Simulation summary

- In₃P₂As [#6], Sb-for-P substitution (site 3 of 4), with 6.25% antimony: B1WC calculated widest gap near the Fermi level 0.948 eV, calculated gap between filled and empty levels 0.948 eV